First-principles data

Formula; Space group; Case; Method; Lowest optical phonon at the zone centre (negative if imaginary) [cm⁻¹]
NbWS₄ (niobium tungsten sulfide); #187; +4.5% biaxial strain in the (0001) plane, other dimensions held; GFN1-xTB (tight binding); 11.38
tantalum carbide (TaC); #216; +2.25% shear strain between [001] and [110]; PET-MAD-S 1.6 (machine-learned potential); 636.8